At the GGA-PBEsol level, SiSn in Cm (under biaxial strain of -1% in the (001) plane) shows a longest Sn bond length in the first coordination shell of 2.788 Å and an ε⊥ (normal to the (001) plane) of 0.833 %.
According to r²SCAN, α-PbO2-type SnO₂ has a longest Sn bond length in the first coordination shell of 2.107 Å.
At the GGA-PBEsol level, Pt₃Zn₃Sn₂ in Pmm2 (under biaxial strain of -2% in the (010) plane) shows a longest Sn bond length in the first coordination shell of 3.226 Å and an ε⊥ (normal to the (010) plane) of 2.840 %.
According to GGA-PBEsol, Mg₁₄SnSb in Amm2 has a longest Sn bond length in the first coordination shell of 3.400 Å.
At the r²SCAN level, Ag₃Cu₃Sn₂ in Pm (-1% uniaxial strain parallel to [001]) shows a longest Sn bond length in the first coordination shell of 3.060 Å and a ⟨ε⊥⟩ of 0.400 %.
According to rev-vdW-DF2, Sn2FeNbO6 in Pmm2 (-0.8% uniaxial strain along [010]) has a longest Sn bond length in the first coordination shell of 2.665 Å and a ⟨ε⊥⟩ of 0.375 %.
At the GGA-PBE level, Cu2SnS3 in Cc (-3% biaxial strain in the (001) plane) shows a longest Sn bond length in the first coordination shell of 2.544 Å and an ε⊥ (normal to the (001) plane) of 2.352 %.
According to r²SCAN, PdSn₄ in Ccce (-1.5% uniaxial strain parallel to [001]) has a longest Sn bond length in the first coordination shell of 2.806 Å and a ⟨ε⊥⟩ of 0.528 %.
According to PBE+D3(BJ), SnPtTe4 in P2/m (+1% uniaxial strain along [010]) has a longest Sn bond length in the first coordination shell of 2.996 Å and a ⟨ε⊥⟩ of -0.339 %.
According to GGA-PBEsol, Sn4S5Se3 in Cm (-1% biaxial strain in the (001) plane) has a longest Sn bond length in the first coordination shell of 2.700 Å and an ε⊥ (normal to the (001) plane) of 0.444 %.
According to rev-vdW-DF2, SnGe7Se8 in Cm (+2% uniaxial strain along [100]) has a longest Sn bond length in the first coordination shell of 2.814 Å and a ⟨ε⊥⟩ of -0.552 %.
At the GGA-PBEsol level, Sn₉Si₇ in Cmm2 (under biaxial strain of +1.6% in the (001) plane) shows a longest Sn bond length in the first coordination shell of 2.787 Å and an ε⊥ (normal to the (001) plane) of -1.518 %.
According to GGA-PBEsol, SnGeN₂ in Ima2 (under biaxial strain of +0.5% in the (001) plane) has a longest Sn bond length in the first coordination shell of 2.257 Å and an ε⊥ (normal to the (001) plane) of -0.222 %.
According to rev-vdW-DF2, PbSnBr2I2 in Pm (+0.8% biaxial strain in the (001) plane) has a longest Sn bond length in the first coordination shell of 3.236 Å and an ε⊥ (normal to the (001) plane) of -0.825 %.
At the GGA-PBE level, SnSi₂CGe₂ in Imm2 (under biaxial strain of +3.6% in the (100) plane) shows a longest Sn bond length in the first coordination shell of 2.326 Å and an ε⊥ (normal to the (100) plane) of -1.314 %.
At the r²SCAN level, monoclinic K₂SnCl₆ (under biaxial strain of +0.8% in the (010) plane) shows a longest Sn bond length in the first coordination shell of 2.454 Å.
According to r²SCAN, SnSi₂Ge₃ in Imm2 (+1% uniaxial strain parallel to [001]) has a longest Sn bond length in the first coordination shell of 2.649 Å and a ⟨ε⊥⟩ of -0.265 %.
According to LDA, AgCu5Sn2 in Pm (+2.4% uniaxial strain along [001]) (remark: doubtful) has a longest Sn bond length in the first coordination shell of 2.926 Å.
At the GGA-PBEsol level, Au2CuInSn4 in Pmn21 (at 0.5 GPa) shows a longest Sn bond length in the first coordination shell of 3.505 Å and a (V − V0)/V0 of -0.703 %.
At the GGA-PBEsol level, Cu₂CoSnSe₄ in Fmm2 (pressure: 4.5 GPa) shows a longest Sn bond length in the first coordination shell of 2.593 Å and a (V − V0)/V0 of -5.583 %.
At the rev-vdW-DF2 level, SnGeSe₂ in Pmn2₁ shows a longest Sn bond length in the first coordination shell of 2.806 Å.
At the r²SCAN level, AuCuSn8 in C222 shows a longest Sn bond length in the first coordination shell of 3.139 Å.
At the GGA-PBE level, SnGeO₄ in Pmn2₁ (+1.5% uniaxial strain parallel to [100]) shows a longest Sn bond length in the first coordination shell of 2.095 Å and a ⟨ε⊥⟩ of -0.516 %.
At the GGA-PBEsol level, Sn₃GeSi₂N₈ in Pm (under biaxial strain of -2.4% in the (001) plane) shows a longest Sn bond length in the first coordination shell of 2.105 Å and an ε⊥ (normal to the (001) plane) of 1.754 %.